compound	space group	case	experimental value	method	remark	result
RbLiMg5Zn2Te8	Cm	-	-	HSEsol	-	theoretical least direct gap 2.64 eV; theoretical band gap with spin-orbit coupling 2.38 eV; density 3.54 g/cm³; energy above competing phases 72 meV/atom
Ge2Po3O10	P-1	-	-	HSE06	-	net moment 0.00 μB/atom
TlCoO3	Pnma	-	-	r²SCAN+U	-	shear modulus 104 GPa; Young's modulus 269 GPa
Li4Cu2Te3	P-3m1	-	-	Meep, on r²SCAN+D4 with the gap of HSE06	-	wire-grid extinction ratio at 193 nm 26.7 dB; wire-grid transmittance at 193 nm 31 %
CoScO3	R3c	-	-	G0W0@r²SCAN, with spin-orbit coupling where it matters, averaged at 300 K, over all directions	-	mean hole mass by G0W0 6.61 mₑ
Mg30ZnCrO32	P4/mmm	-	-	r²SCAN+U	-	shear modulus 122 GPa; Young's modulus 295 GPa
ZnH2	Cmce	-	-	HSE06+D3	relaxed again to an a axis 28% shorter than its try's, with a line 98% as strong at 473 cm⁻¹	frequency of the strongest infrared line in HSE06 454 cm⁻¹
(10-1) Bi3Ti3O11 surface	P2/c	-	-	r2SCAN	may be polar	surface energy 0.84 J/m2
Y2W3O12	P-1	-	-	r²SCAN0	-	electronic permittivity 2.94; lowest optical vibration at Γ 48 cm⁻¹; highest vibration at Γ, with the longitudinal shift 1046 cm⁻¹
Mn2IrBe3	P6_3/mmc	-	-	r2SCAN	-	bulk modulus 128 GPa
MgAl3	P3m1	-	-	r2SCAN	-	bulk modulus 71 GPa
Ta2V4O9	Pbcn	-	-	r²SCAN+U	-	theoretical Kane energy of the transition across the least direct gap 0.11 eV; theoretical height of the onset of absorption above the band gap 0.08 eV; birefringence at 589 nm 0.371; refractive index at 589 nm 2.89
(110) YZr2N3 surface	P4/nmm	-	-	r2SCAN	-	work function 1.87 eV
Sc2NS	Fd-3m	-	-	r2SCAN	-	spin polarisation of the current, negative for the minority spin 0.00 %; lowest plasma frequency of any direction 3.66 eV; highest plasma frequency of any direction 3.66 eV; resistivity times mean free path 20.8 10⁻¹⁶ Ω m²; resistivity times mean free path, along the best axis 20.8 10⁻¹⁶ Ω m²; resistivity times mean free path, along the worst axis 20.8 10⁻¹⁶ Ω m²
Cm2Fe3Ge	R-3m	-	-	r2SCAN	-	largest atomic moment 6.98 μB; magnetisation 0.00 T; size of the spin polarisation at Fermi level 0.00 %; lead of parallel spins over the best other order -189 meV per magnetic atom
gamma-tin nitride	-	-	density = 7.42 g/cm³ (γ, spinel)	r2SCAN	-	density 7.42 g/cm³; energy above competing phases 89 meV/atom; cohesive energy 4.05 eV/atom
Cu3TiO4	C2/m	-	-	r²SCAN+U	-	density 5.29 g/cm³; energy above competing phases 20 meV/atom
CaTi2O5	Pbam	gap: own, wavelength: 589, thickness: 500	-	r²SCAN with independent particles and r²SCANh's gap	-	spread of the onset of absorption between polarisations 0.41 eV; absorption coefficient at 589 nm 0.00 per μm; limiting solar efficiency of a film 500 nm thick 0.0 %; electronic permittivity by independent particles 4.63; Abbe number 22.2
GaSb (gallium antimonide)	Pbcm	-	-	r²SCAN+rVV10, for the best-conducting or the mean polarisation	above a zero of ε1 at 0.70 eV that is too damped to count	energy of the lowest plasmon for the best-conducting or the mean polarisation 14.52 eV
PbTiO3 (lead titanate)	Pbam	-	PbTiO3 (P4mm): density = 7.9 g/cm³ (single crystal)	r²SCANh	-	theoretical least direct gap 2.70 eV; density 8.24 g/cm³
ZnAl2SiN4	I-42m	-	-	r2SCAN	-	theoretical least direct gap 4.06 eV
Zn3GaO4	I-42m	-	-	isotropic Eliashberg theory in r²SCAN	-	superconducting temperature by isotropic Eliashberg theory 0.0 K
(100) YI2 surface	I4/mmm	-	-	r²SCAN+rVV10	-	surface energy 0.31 J/m2
CsBa2Pd2Si15	I-4	-	-	r2SCAN	-	density 4.06 g/cm³; energy above competing phases 54 meV/atom; cohesive energy 4.38 eV/atom; states at Fermi level 0.25 per eV per atom